DFT results

formula & symmetry & system & method & remark & result \\
\hline
Ti2PdSi2 & P4/mbm & (100) surface, 9.3 Å film & MS-B86bl & - & electronic density of states near the Fermi level (within about 0.2 eV) 0.763 states/eV per atom \\
Pd2Al & - & film, in (001) orientation,, thickness ~15 Å, Pt replacing the outermost Pd atoms & LDA (VWN) & doubtful & electronic density of states near the Fermi level (within about 0.2 eV) 0.285 states/eV per atom \\
(001) Ti3Cu2O surface & P4_132 & 10.0 Å thick film & r²SCAN+rVV10 & - & electronic density of states near the Fermi level (within about 0.2 eV) 0.920 states/eV per atom \\
(110) Hf3RuPd2 surface & P4/mmm & 6.8 Å thick film & r2SCAN & - & electronic density of states near the Fermi level (within about 0.2 eV) 0.744 states/eV per atom \\
TiNi2Cu & P4/mmm & (110) surface, 8.6 Å film & r2SCAN & - & electronic density of states near the Fermi level (within about 0.2 eV) 0.484 states/eV per atom \\
V3Mo & Cmcm & (001) surface, 8.6 Å film & PBEsol & - & electronic density of states near the Fermi level (within about 0.2 eV) 1.175 states/eV per atom \\
SrCaAg & C2/m & - & HISS & - & electronic density of states near the Fermi level (within about 0.2 eV) 0.599 states/eV per atom \\
YScIr & Pnma & (001) surface, 4.3 Å film & vdW-DF-C09 & - & electronic density of states near the Fermi level (within about 0.2 eV) 0.720 states/eV per atom \\
(110) Y5Ag surface & P4/mmm & 10.0 Å thick film & HSEsol & - & electronic density of states near the Fermi level (within about 0.2 eV) 1.382 states/eV per atom \\
CrRu3 & P63/mmc & (0001) surface, 10.6 Å film & PBEsol & - & electronic density of states near the Fermi level (within about 0.2 eV) 1.216 states/eV per atom; spin polarisation of the electronic states near the Fermi level 8.36 %; largest single-site spin moment (m_max) 1.377 μ_B \\
(001) V2Mo2C3 surface & C2/m & 5.1 Å thick film & mBEEF & - & electronic density of states near the Fermi level (within about 0.2 eV) 0.543 states/eV per atom \\
Pd3Se2 & R32 & - & LDA & - & electronic density of states near the Fermi level (within about 0.2 eV) 0.352 states/eV per atom \\
MgPtCuIn & F-43m & - & LDA & - & electronic density of states near the Fermi level (within about 0.2 eV) 0.295 states/eV per atom; avg. Fermi velocity v_F 11.27 10⁵ m/s \\
WRu2Si & - & film, in (110) orientation,, ca. 8 Å thick, in the ordered crystal's own setting, outermost Ru sites occupied by Ni & optPBE-vdW & doubtful & electronic density of states near the Fermi level (within about 0.2 eV) 0.604 states/eV per atom \\
Mg6Pt2Ag & P-3m1 & - & WC & - & electronic density of states near the Fermi level (within about 0.2 eV) 0.350 states/eV per atom \\
Ni7Cu2 & P-62m & - & r2SCAN & - & electronic density of states near the Fermi level (within about 0.2 eV) 0.988 states/eV per atom; spin polarisation of the electronic states near the Fermi level -68.10 %; Hill-averaged shear modulus G_H 67.01 GPa; modulus of elasticity (Hill average) 180.4 GPa; C11 317.2 GPa; C12 158.3 GPa \\